According to r²SCAN, ZnCr2GeO6 (No. 146) has a largest spin moment on one atom of 2.615 μB.